Simulation summary

PbSb2Te4, 2D slab by GGA-PBEsol -> electron affinity (EA) 4.34 eV
gallium(II) sulfide, 2D slab by revPBE+D3(BJ) -> electron affinity (EA) 3.64 eV
ZrSnS4, 2D slab by LDA -> electron affinity (EA) 6.52 eV
Bi4S3Te3, 2D slab by PBE+D3(BJ) -> electron affinity (EA) 4.96 eV
W2Se3Te, sheet by GGA-PBEsol (remark: doubtful) -> electron affinity (EA) 3.73 eV
InScS3, sheet by PBE+D3(BJ) -> electron affinity (EA) 5.77 eV
BiSbTe2Se, 2D slab by r²SCAN (remark: doubtful) -> electron affinity (EA) 4.76 eV
WMoSe4, 2D slab, biaxial strain ε_∥ = +1% by PBE+SOC -> electron affinity (EA) 3.77 eV
Hf3ZrSe8, 2D slab, biaxial strain ε_∥ = +1.5% by GGA-PBE -> electron affinity (EA) 4.99 eV
molybdenum disulfide, 2D slab by LDA -> electron affinity (EA) 4.31 eV
In2SeS, 2D slab, biaxial strain ε_∥ = +1% by GGA-PBE (remark: doubtful) -> electron affinity (EA) 4.58 eV
TiSSe, 2D slab by revPBE -> electron affinity (EA) 5.59 eV
GeSb2Te4, sheet by rev-vdW-DF2 (remark: doubtful) -> electron affinity (EA) 4.93 eV
molybdenum dibromide dioxide, 2D slab, biaxial strain ε_∥ = -0.5% by GGA-PBEsol -> electron affinity (EA) 5.66 eV
MoSSe, 2D slab by GGA-PBEsol (remark: doubtful) -> electron affinity (EA) 3.61 eV
antimony oxysulfide, 2D slab, +4.8% in-plane uniaxial strain perpendicular to the shortest lattice vector by LDA -> electron affinity (EA) 3.68 eV
Sn5S9Se, 2D slab, biaxial strain ε_∥ = +1% by r²SCAN (remark: doubtful) -> electron affinity (EA) 5.23 eV
BiSb3Se6, 2D slab by HSE (remark: doubtful: the cells may differ in a second way, such as a distortion that only some of them made, so their differences needn't come from the stated change) -> electron affinity (EA) 3.83 eV
Sn3BiSb5Te12, 2D slab by PBE0@PBE -> electron affinity (EA) 3.90 eV
SnSSe, 2D slab by HSE03 -> electron affinity (EA) 4.98 eV
PbPSe3, 2D slab by r²SCAN -> electron affinity (EA) 4.02 eV
Bi3SbTe6, 2D slab by PBE0@PBE -> electron affinity (EA) 3.90 eV
MoW3S2Se6, 2D slab, biaxial strain ε_∥ = -3% by GGA-PBE (remark: doubtful) -> electron affinity (EA) 3.48 eV
CdBiSbTe4, sheet, on the lattice of MnBiSbTe4 by LDA -> electron affinity (EA) 4.55 eV
ZrPtSe2Te2, 2D slab, biaxial strain ε_∥ = +1.5% by revTPSS (remark: doubtful) -> electron affinity (EA) 4.54 eV
InS, sheet, +0.8% uniaxial strain in its plane, at right angles to a shortest lattice vector by r²SCAN+D4 -> electron affinity (EA) 4.52 eV
HfZrS2Se2, 2D slab, biaxial strain ε_∥ = +1% by HSE06@PBE (remark: doubtful) -> electron affinity (EA) 4.70 eV
PbSeO3, sheet by HSE06@PBE -> electron affinity (EA) 5.02 eV
germanium diselenide, 2D slab, biaxial strain ε_∥ = +3.2% by HSE -> electron affinity (EA) 5.73 eV
SnGeTe2, sheet by GGA-PBE (remark: doubtful) -> electron affinity (EA) 3.37 eV
W2SSe3, 2D slab by PBE+SOC (remark: doubtful) -> electron affinity (EA) 3.88 eV
In6Se5S, sheet by rev-vdW-DF2 (remark: doubtful) -> electron affinity (EA) 4.76 eV